orthorhombic Cu3FeSnS5 (C222, #21) | r²SCAN | energy of formation: -0.5 eV per atom
RbCuCl3 (I4/mcm) | r²SCAN | energy of formation: -1.4 eV per atom